[HSE06 on r²SCAN geometries] hexagonal InN (P63mc, hexagonal), substitutional Sn on the N site at the (10-10) IDB*, net charge -1 e (remark: not checked against measurements): segregation energy at the site closest to the fault plane (negative = bound) = 0.192 eV, E_seg at the most stable site near the fault, negative for binding = 0.010 eV
[PBEsol on r²SCAN geometries] GaN (P63mc), Se on N's site at the I1 stacking fault on (0001), charge +1 (remark: not checked against measurements): dopant segregation energy at the site closest to the fault plane, taken from the side of the polar fault with the lower dopant energy, negative values meaning segregation is favored = 0.028 eV, dopant segregation energy at the most favorable site near the fault, taken from the side of the polar fault with the lower dopant energy, negative values meaning segregation is favored = -0.020 eV
[r²SCAN (VASP)] Ge (Fd-3m), Bi on Ge's site at the coherent twin boundary on (111), charge +1 (remark: not checked against measurements): segregation energy at the site closest to the fault plane (negative = bound) = -0.073 eV
[rev-vdW-DF2] sulfur substituting for a single silicon atom 3.1 Å beneath the nickel-terminated (100) surface of delta-Ni2Si, lattice parameters b < a < c (remark: this method missed its lab check on pure metals): E_segr from a like site at 3.5 Å depth to this site (negative if exothermic) = -0.09 eV
[RPBE on r²SCAN geometries] cubic W (Im-3m, cubic), Si replacing W at the coherent twin interface with (112) twin plane (remark: not checked against measurements): segregation energy at the site closest to the fault plane (negative = bound) = 0.016 eV, E_seg at the most stable site near the fault, negative for binding = -0.331 eV
[HSE06 on r²SCAN geometries (VASP)] hexagonal SiC (P63mc, hexagonal), substitutional Ga on the Si site at the (6,2) double Shockley stacking fault on the (0001) plane, 4H stacking, Zhdanov indices ordered towards the Si face, total charge -1 e (remark: not checked against measurements; uncertain by about 0.01 eV from the potential step across the fault): segregation energy (on the site nearest the fault plane, negative if bound, from the bulk's hexagonal site, from the side of the polar fault on which the guest's energy is lower) = 0.215 eV, segregation energy (on the lowest site near the fault, negative if bound, from the bulk's hexagonal site, from the side of the polar fault on which the guest's energy is lower) = 0.077 eV
[RPBE on r²SCAN geometries] cubic Rh (Fm-3m, cubic), Ni replacing Rh at the coherent twin interface with (111) twin plane (remark: not checked against measurements; this method finds another magnetic state): segregation energy at the site closest to the fault plane (negative = bound) = -0.041 eV, E_seg at the most stable site near the fault, negative for binding = -0.017 eV
[PBEsol on rescaled r²SCAN geometries (VASP)] cubic InSb (F-43m, cubic), yttrium replacing indium at the intrinsic stacking fault on the (111) plane, net charge 0 e (remark: not checked against measurements): segregation energy at the site closest to the fault plane (negative = bound) = -0.118 eV